Computed values

Compound, Case, Method, Remark, ΔE_rxn (species adsorbed separately) [eV]
reaction Ru(Me-amd)2(CO)2* → Ru(CH3NC(CH3)NCH2)(Me-amd)(CO)2* + H* on Ru(10-15), "Me-amd: N,N'-dimethylacetamidinate", r2SCAN+rVV10//rev-vdW-DF2, this method puts whole depositions too far uphill, -0.34